{"formula": "Pt3Ni2CuAl6", "sg": "Cmmm", "xc": "vdW-DF-C09", "average volume per atom [A^3/atom]": 13.5}